First-principles data

[transition-state theory on RPBE//r2SCAN+rVV10] (0001) surface of β-Si₃N₄ terminated by NH₂ (6.0 nm⁻²) and NH (6.0 nm⁻²), etch step (*N)2(*NH)Si(OH) + HF(g) → (*N)(*NH)SiF(OH) + *NH (HF breaking the Si-N back bond (to *N)), 1.50 nm² cell (remark: r2SCAN+rVV10 missed its lab check on barriers; a higher saddle may lie on the way): log₁₀ of the barrier-crossing rate (s⁻¹ per free site) from the gas phase at 250 °C and 1 Torr = -16.4, log₁₀ of the barrier-crossing rate (s⁻¹ per free site) from the gas phase at 600 °C and 1 Torr = -8.9, log10 of the elementary-step rate constant in s⁻¹ from the adsorbed state at T = 25 °C = -26.8, log10 of the elementary-step rate constant in s⁻¹ from the adsorbed state at T = 250 °C = -10.0, log10 of the elementary-step rate constant in s⁻¹ from the adsorbed state at T = 600 °C = -1.0